zinc-blende Ge$_{0.5}$Si$_{0.5}$, Na at the Ge position
functional: r2SCAN with HSE06 band edges
remark: not converged with the cell's size; unreliable, as a larger cell changes the relaxation energy greatly
mean phonon energy ħω for hole capture at q = -2: 25 meV

zinc-blende GaAs [F-43m], interstitial Pt
functional: DD-RSH-CAM
remark: a lower state may be missing; unreliable, as a larger cell changes the relaxation energy greatly; this method missed its lab check on levels
avg. phonon energy (e⁻ capture at q = +1): 22 meV

diamond cubic Si, Se substitutional
functional: hybrid DFT (HSE06)
remark: unreliable, as a larger cell changes the relaxation energy greatly
avg. phonon energy (e⁻ capture at q = +2): 42 meV